Computed values

* (11-20) ordered AlAs0.2Sb0.8 surface (R3m, No. 160), slab thickness = 8.6 Å: DFT (PBEsol) mean NN distance 2.597 Å, distance between the top and bottom atomic planes of the slab 7.217 Å, minimum nearest-neighbour distance 2.433 Å
* PbTiCl3I3 (P3, No. 143), free-standing 2D crystal, 1L nanosheet: PBE+D3(BJ) mean NN distance 2.599 Å, height difference Δz between the highest and lowest atoms 3.021 Å, lattice constant a 7.235 Å
* tungsten disulfide (P6_3/mmc, No. 194), free-standing 2D crystal, number of layers: 3: PBE+D3(BJ) mean NN distance 2.409 Å, height difference Δz between the highest and lowest atoms 15.31 Å, mean interlayer spacing ⟨d⟩ 6.081 Å
* calcium fluoride, thin film exposing the (010) face, thickness ~7 Å, Cl replacing the outermost F atoms: DFT (PBEsol) mean NN distance 2.295 Å, height difference Δz between the highest and lowest atoms 7.485 Å, nearest-neighbour distance from a substitution site to the rest of the slab 2.668 Å
* (11-20) BaNa2S2 surface (P-3m1, No. 164), slab thickness = 11.4 Å: r2SCAN meta-GGA mean NN distance 2.827 Å, distance between the top and bottom atomic planes of the slab 9.007 Å, minimum nearest-neighbour distance 2.706 Å
* (0 1 0) anticotunnite sodium sulphide surface, slab thickness = 6.5 Å: DFT (PBE) mean NN distance 2.669 Å, distance between the top and bottom atomic planes of the slab 5.385 Å, minimum nearest-neighbour distance 2.628 Å
* (1 1 0) tin disulfide surface (I-42d, No. 122), slab thickness = 6.1 Å: DFT (PBEsol) mean NN distance 2.443 Å, distance between the top and bottom atomic planes of the slab 3.509 Å, minimum nearest-neighbour distance 2.383 Å
* (0 0 1) MoGe surface (P2_13, No. 198), slab thickness = 7.5 Å: DFT (PBE) mean NN distance 2.528 Å, distance between the top and bottom atomic planes of the slab 6.250 Å, minimum nearest-neighbour distance 2.482 Å
* (0 0 1) MnNbSi2 surface (P2_1, No. 4), slab thickness = 9.5 Å: DFT (PBEsol) mean NN distance 2.375 Å, distance between the top and bottom atomic planes of the slab 8.042 Å, minimum nearest-neighbour distance 2.235 Å
* HgIn2 (I4/mmm), (100) surface, 3.4 Å film: DFT (PBEsol) mean NN distance 2.955 Å, distance between the top and bottom atomic planes of the slab 2.989 Å, minimum nearest-neighbour distance 2.955 Å
* (1 0 0) ordered Hg0.5Zn0.5F2 surface (Cmmm, No. 65), slab thickness = 10.5 Å: DFT-LDA mean NN distance 2.047 Å, distance between the top and bottom atomic planes of the slab 9.387 Å, minimum nearest-neighbour distance 1.934 Å
* Pt3Se2S4, sheet: DFT (PBE) mean NN distance 2.431 Å, height difference Δz between the highest and lowest atoms 2.721 Å, lattice constant a 6.282 Å, cell length b 10.89 Å, average nearest-neighbor distance around Se (CN = 3) 2.518 Å, average nearest-neighbor distance around S (CN = 3) 2.406 Å